Formula & Space group & System & Theory & Remark & Ionization energy [eV] & experimental value \\
\hline
ordered Ga0.8Al0.2P0.2As0.8 & Imm2 & (100) face, 4.0 Å film & DFT-PBEsol & - & 5.37 & - \\
ordered Hf0.5Ti0.5O2 & - & (100)-oriented film, about 8 Å thick & DFT-r2SCAN & - & 7.15 & - \\
LaZnSbO & - & (100)-oriented film, about 8 Å thick (on the ordered crystal's own axes), with As for the outermost Sb & WC & - & 2.89 & - \\
ordered Ga0.75Al0.25As & Cm & (010) face, 4.1 Å film & DFT-PBE & - & 5.35 & - \\
CIPSe (CuInP2Se6) & P-31c & two-dimensional crystal, 1 layer & PBE+D3 & - & 5.00 & - \\
ordered GaTe0.5Se0.5 & P6_3mc & two-dimensional crystal, 4 layers & r²SCAN+D3(BJ) & doubtful & 5.67 & - \\
wurtzite ZnS & P63mc & (11-20) surface, 7.7 Å film & DFT-PBE & - & 6.24 & ZnS (phase not stated): ionisation energy = 7.5 eV (photothreshold) \\
SiP & - & sheet & PBE0@PBE & - & 6.54 & - \\
1T-hafnium diselenide & P-3m1 & two-dimensional crystal, 2 layers & DFT (LDA) & - & 5.67 & - \\
β-copper gallium oxide & - & (100) face, 5.3 Å film & DFT-PBEsol & - & 4.74 & - \\
In2AlGaSe4 & - & sheet & DFT-HSE06 & - & 5.81 & - \\
NaLaOSe & R3m & (11-20) face, 16.0 Å film & PBE0@PBE & - & 4.92 & - \\